Simulation summary

CH2C(CH2)NH(ads) → CH2C(CH2)N(ads) + H(ads) on Al-terminated NiAl(100) by RPBE//rev-vdW-DF2 (remark: not checked against measurements) -> energy change of the surface reaction, each species adsorbed on its own -0.63 eV
GaSb(110) at zero adsorbate coverage, etch step (*Sb)2(*SbBr)GaBr → the surface without it + GaBr(g) (GaBr leaving; once the site has reacted with 1 Br2), 1.58 nm² slab cell by r²SCAN+rVV10 (remark: not checked against measurements) -> reaction energy to the separated products 2.07 eV, reaction energy of the product desorption step 1.12 eV